Computed values

* Ag4Cu [No. 63]: PET-MAD-S 1.6 (machine-learned potential) mean atomic volume 16.3 Å³/atom
* Al3BP3As [No. 25]: PET-OMAD-S (machine-learned potential) mean atomic volume 18.6 Å³/atom